formula, symmetry, system, theory, remark, result, experiment
Mo3WS8, Imm2, -1.5% uniaxial strain along [100], PBE+D3(BJ), doubtful, mean electron mass 0.54 m_e, -
Mn2AlSb, P21, -, PBE, -, lattice constant a 4.939 Å; lattice constant b 4.990 Å; lattice constant c 4.943 Å; density 7.050 g/cm³; mean distance to the nearest neighbour 2.535 Å; β of the conventional cell 90.61 °, -
tantalum nitride, P63/mmc, -, PBE+rVV10L, -, calculated band gap 0.00 eV, "TaN (ε, hexagonal B35): band gap = 0 eV (a metal, no gap)"
PdCo3Fe4, Im-3m, "+3% uniaxial strain along [111], other dimensions held", LDA, -, mean distance to the nearest neighbour 2.452 Å; shortest distance from Fe to its first shell of neighbours 2.452 Å; longest distance from Fe to its first shell of neighbours 2.517 Å, -
Nb2O5, Pbam, -, PBE+D3(BJ), -, energy of formation -2.60 eV/atom, "Nb2O5 (phase not stated): formation enthalpy = -455.2 kcal/mol (298 K, combustion calorimetry)"
Al3Ga5N8, Cm, +1.5% uniaxial strain along [001], PBEsol, -, calculated smallest direct gap 2.572 eV, -
RbLiTa2O6, Pmm2, -1% uniaxial strain along [100], HSE06@PBE, -, calculated smallest direct gap 4.212 eV, -
B2 RhAl, Pm-3m, -, LDA, -, volume 12.9 Å³/atom, -